PbCs₂O₂ (#2) was studied in Kwant, on bands from HSE06 with spin-orbit coupling (remark: or more), where its area-specific tunnel resistance at V = 0 equals 5 log₁₀ of Ω cm².
ZnMg₂S₃ (#9) was studied in Kwant, on bands from HSE06 with spin-orbit coupling (remark: or more), where its area-specific tunnel resistance at V = 0 equals 5 log₁₀ of Ω cm².